First-principles data

CuAl4 (#139)
functional: LDA
volume per atom: 14.5 Å^3/atom

Cs2RbKH4 (#123)
functional: r²SCAN
volume per atom: 29.2 Å^3/atom